DFT results

Within HSE06, interstitial F in GeSi3 (space group P-4m2) (an ordered alloy, with the pure elements as reservoirs) (remark: a lower state may be missing; not checked against measurements) is found to have a formation energy ΔEf with the Fermi level at the center of the bandgap of -1.78 eV, a thermodynamically stable charge state at EF = E_VBM + Eg/2 of 1 e, a defect formation energy of the +1 charge state for EF at the valence band edge of -2.25 eV and a defect formation energy of the -1 charge state for EF at the valence band edge of -1.04 eV.